[PBEsol] Mn₂Sb [P4/nmm], collinear AFM, moments changing sign from one (110) plane to the next: density of states within about 0.2 eV of the Fermi energy = 0.795 states/eV per atom, max. atomic spin moment m_s = 3.067 μB, total energy relative to the ferromagnetically initialized calculation = -127.6 meV per Mn atom; vs experiment: Mn2Sb (Cu2Sb type, P4/nmm): ordered moment 2.13 μB (for Mn, Mn I site)